Simulation summary

Formula  Space group  System  Theory  Result
Au2N2C2SO  Pm  biaxial ε_∥ = +2%, (001) plane  PET-OMat-S+D3(BJ) (machine-learned potential)  total energy per atom referenced to zero strain 0.846 meV per atom; average of the two in-plane principal stresses (tension taken as positive) 0.375 GPa
BiLu2AsO8  C2  biaxial ε_∥ = -1.2%, (001) plane  PET-OMat-S (machine-learned potential)  total energy per atom referenced to zero strain 2.705 meV per atom; average of the two in-plane principal stresses (tension taken as positive) -3.006 GPa
Zn2Mg2SeTe3  P-4m2  applied [100]–[001] shear of +0.75%  OFR2  total energy per atom referenced to zero strain 0.092 meV per atom; shear stress component 0.147 GPa
chalcopyrite ZnSiP2  I-42d  +2% biaxial strain in the (100) plane  PET-OMAD-S (machine-learned potential)  total energy per atom referenced to zero strain 6.567 meV per atom; average of the two in-plane principal stresses (tension taken as positive) 2.728 GPa